First-principles data

With PET-OMAD-S (machine-learned potential), we obtain for LiPd2Pb (Fm-3m) (on the lattice of LiPd2Ge) a C11 of 252.1 GPa, a C12 of 281.9 GPa and a C44 of 70.42 GPa. With DFT-PBEsol, we obtain for AgCoO2 (P4/mmm) (remark: not the ground state) a total magnetic moment per atom of 0.80 μB/atom. With PBE+D3(BJ), we obtain for MoS4W (P-6m2) ((0001) plane strained biaxially by +0.5%) a unit cell dimension a of 3.168 angstrom, a c lattice constant of 12.10 angstrom, a density of 6.446 g cm⁻³, a mean nearest-neighbour (NN) spacing of 2.407 angstrom, a minimum distance from S to its nearest neighbors of 2.403 angstrom and a longest center-to-vertex distance in the S coordination polyhedron of 2.410 angstrom. Measurements on GeTe (R3m) find a formation enthalpy of -33.5 kJ/mol. With DFT (LDA), we obtain for GeTe (F-43m) an E_form of 0.30 eV atom⁻¹.